PBEsol predicts that a (100) slab of tetragonal Ti₄CN (I4̄m2) (4.2 Å slab) has a γ_surf of 2.05 J m⁻².
SevenNet-l3i5+D3(BJ) (machine-learned potential) predicts that a (112̄0) slab of rhombohedral BiKS₂ (R3̄m) (10.2 Å slab) has a γ_surf of 0.59 J m⁻².